DFT results

Within GGA-PBE, CsCdF2I (Pmmm) is found to have an electron band mass of 0.37 m_e. ordered Mg0.5Cd0.5Se0.5Te0.5 (Pmm2) was studied in LDA, where its electron band mass equals 0.11 m_e. Within GGA-PBE, InAl2P3 (Cmc21) (-0.75% biaxial strain in the (001) plane) (remark: doubtful) is found to have an electron band mass of 0.34 m_e. CaRh2O4 (Fd-3m) was studied in GGA-PBE, where its electron band mass equals 1.02 m_e. Within LDA (VWN), ordered AlTe0.5Se0.5 (R3m) (remark: doubtful) is found to have an electron band mass of 0.38 m_e. Cs3TaO8 (I-42m) (-1.5% biaxial strain in the (110) plane) was studied in LDA, where its electron band mass equals 1.17 m_e. pyrochlore Bi2Sn2O7 (Fd-3m) (+4.5% biaxial strain in the (001) plane, other dimensions held) was studied in GGA-PBEsol, where its electron band mass equals 0.39 m_e. ordered In1.5Al0.5O3 (R3) (+1% biaxial strain in the (11-20) plane) was studied in r²SCAN, where its electron band mass equals 0.23 m_e.